Q: What does r2SCAN meta-GGA give for cubic YbPd3B in Pm-3m, No. 221?
A: The imaginary part of the interband dielectric function at 0.5 eV is 63, the imaginary part of the interband dielectric function at 0.75 eV is 40, the imaginary part of the interband dielectric function at 1 eV is 23, the imaginary part of the interband dielectric function at 1.25 eV is 15, the imaginary part of the interband dielectric function at 1.5 eV is 10 and the imaginary part of the interband dielectric function at 2 eV is 18.

Q: What does r2SCAN meta-GGA give for Sr2Pt4AgGa3 in P-4m2?
A: The DOS(EF) (with SOC) is 0.42 per eV per atom.

Q: What does r2SCAN meta-GGA give for trigonal GdYCF2 in P3m1, No. 156?
A: The in-plane electron effective mass m*ab is 0.57 m_0 and the c-axis electron effective mass is 0.97 m_0.

Q: What does r2SCAN meta-GGA give for Na4Cr3UO14 in P-1?
A: The [10−1]-direction electron mass is 21 m_0.

Q: What does r2SCAN+rVV10 give for monoclinic Cs3RbK2Cl6 in C2/m, No. 12?
A: The average Bader volume per Cs atom is 39.1 Å3, the average Bader volume per Rb atom is 28.6 Å3, the average Bader volume per K atom is 22.2 Å3 and the average Bader volume per Cl atom is 39.6 Å3.

Q: What does r2SCAN+U give for triclinic CaVF6 in P-1, No. 2?
A: The shear modulus is 14.6 GPa, the Young's modulus E is 27.5 GPa, the Poisson's coefficient ν is -0.05, the mass per unit volume is 2.83 g cm⁻³, the bulk modulus (K) is 4.9 GPa and the universal anisotropy index A^U is 8.4.

Task: estimate the r2SCAN meta-GGA result for orthorhombic CaCuPuSe3 in Cmcm, No. 63.
Answer: E_f -1.6 eV per atom

Q: What does r2SCAN meta-GGA give for tetragonal Ba5Mg4Ga in P4/mmm, No. 123?
A: The imaginary part of the interband dielectric function at 0.5 eV is 62, the imaginary part of the interband dielectric function at 0.75 eV is 39, the imaginary part of the interband dielectric function at 1 eV is 21, the imaginary part of the interband dielectric function at 1.25 eV is 12, the imaginary part of the interband dielectric function at 1.5 eV is 11 and the imaginary part of the interband dielectric function at 2 eV is 13.

Q: What does r2SCAN meta-GGA give for Ba2PdZn7 in P-4m2?
A: The imaginary part of the interband dielectric function at 0.5 eV is 105, the imaginary part of the interband dielectric function at 0.75 eV is 57, the imaginary part of the interband dielectric function at 1 eV is 39, the imaginary part of the interband dielectric function at 1.25 eV is 29, the imaginary part of the interband dielectric function at 1.5 eV is 21 and the imaginary part of the interband dielectric function at 2 eV is 12.

Q: What does r2SCAN meta-GGA give for hexagonal UCo4B in P6/mmm, No. 191?
A: The site-resolved magnetic moment (B) is -0.05 μB.

Q: What does r2SCAN meta-GGA give for hexagonal Cu5Ga in P-62m, No. 189?
A: The E_f is -0.1 eV per atom.

Task: estimate the r2SCAN+U result for monoclinic ZnNpF6·3H2O in C2/c, No. 15.
Answer: Zn-site Vzz 1.29 ×10²¹ V/m², EFG asymmetry parameter η at the Zn site 0.63, unsigned quadrupole coupling constant (QCC) of Zn 3.82 MHz and frequency of the uppermost Zn NQR line 1.07 MHz

Task: estimate the r2SCAN+U result for monoclinic TiNb3O2Cl7 in C2/c, No. 15.
Answer: Ti–O nearest-neighbor distance 1.92 Å, Nb–O nearest-neighbor distance 1.99 Å, Nb–Cl nearest-neighbor distance 2.42 Å and Ti–Cl nearest-neighbor distance 2.45 Å

Q: What does r2SCAN meta-GGA give for tetragonal FeCo2Zn in P4/mmm, No. 123?
A: The CIE 1976 lightness is 82, the color coordinate a* is 1, the yellowness (b*) is -5 and the C*ab is 5.

Task: estimate the r2SCAN meta-GGA result for tetragonal Sc2CuAg in P4/mmm, No. 123.
Answer: elastic constant C11 130 GPa, elastic constant C12 70.1 GPa, elastic constant C13 76.4 GPa, elastic constant C33 122 GPa, elastic constant C44 50.7 GPa and elastic constant C66 44.1 GPa

Task: estimate the r2SCAN meta-GGA result for hexagonal LaNi3Ga2 in P6/mmm, No. 191.
Answer: spectral reflectance R(λ) at 450 nm 49 %, spectral reflectance R(λ) at 550 nm 54 %, spectral reflectance R(λ) at 633 nm 60 % and spectral reflectance R(λ) at 650 nm 61 %